crystal	symmetry	theory	remark	calculated energy band gap [eV]	measured
cesium pertechnetate	I41/a, no. 88	DFT (PBE)	-	3.6	-
AgAl5Se8	Cm, no. 8	HSEsol	-	2.2	-
AgAs2P2Br	P-1	HSE06 hybrid DFT	-	1.1	-
Bi2Cs4Sr	P42/mcm, no. 132	HSE06 hybrid DFT	-	0.6	-
CdO24Sr3Ta8	P2, no. 3	HSE06 hybrid DFT	-	6.0	-
indium monoselenide	I-4, no. 82	HSE06 hybrid DFT	-	1.5	InSe (γ, R3m): band gap 1.25 eV (single crystal, 298 K, PL peak energy, exfoliated multilayer flake about 20 nm thick, photoluminescence)
lithium antimonate	Pnna, no. 52	HSE06 hybrid DFT	-	4.3	-
IrSCl3	C2	HSE06 hybrid DFT	-	3.1	-
HoLiO2	P21/c, no. 14	r2SCAN+rVV10	4f levels left out	4.7	-
Ga3Hf3Nb2Si	P63/mcm, no. 193	r2SCAN meta-GGA	-	0.0	-
CrGeIrRu	F-43m, no. 216	DFT (PBE)	-	0.0	-
CeI6Rb2	P-3m1, no. 164	HSE06 hybrid DFT	-	1.6	-
Rb5AuSn4	P-1	r2SCAN meta-GGA	-	0.8	-
KMn2NaO4	Pm, no. 6	r2SCAN+U+rVV10	-	2.1	-
AsCl3MnNa4	P4/nmm, no. 129	DFT (PBE)	-	0.4	-
AsClSr2	Pnma, no. 62	r2SCAN meta-GGA	-	1.4	-
Cr4GeMnSe8	F-43m, no. 216	r2SCAN meta-GGA	-	0.1	-
Ga2MnN5Zn2	P1, no. 1	r2SCAN+rVV10	-	1.3	-
As2Ra3S8	C2/c, no. 15	DD-RSH-CAM with spin-orbit coupling	-	3.2	-
potassium uranate	I4/mmm, no. 139	HSE06 hybrid DFT	-	3.9	-
potassium hexahydridoaluminate	Fm-3m, no. 225	HSE06 hybrid DFT	-	4.0	-
La2GeI2	R-3m	HSE06 hybrid DFT	-	0.7	-
BeCrF6	C2, no. 5	r2SCAN+U	-	1.2	-
Lu4Ta2O11	Cm	DFT (PBE)	-	3.8	-
GaLu3O6	R3, no. 146	HSE06 hybrid DFT	-	5.7	-
RbLiBeF4	P63	HSE06 hybrid DFT	-	9.2	-
BeCl3Li	C2, no. 5	HSE06 hybrid DFT	-	7.7	-
spinel nickel germanate	-	r2SCAN+U	-	2.8	-
CrFeCo2	P4/mmm	r2SCAN meta-GGA	-	0.0	-
potassium pentafluoromanganate(III)	C2/c, no. 15	r2SCAN+U+rVV10	-	2.2	-
RhCuZn2	P4/mmm	r2SCAN meta-GGA	-	0.0	-
BeCuPt5	P4/mmm, no. 123	r2SCAN meta-GGA	-	0.0	-